Calculated properties

Compound; Symmetry; Method; CBM effective mass [mₑ]
Ra2Sc2O5; Pbam; r2SCAN, without spin-orbit coupling, over all directions; 1.23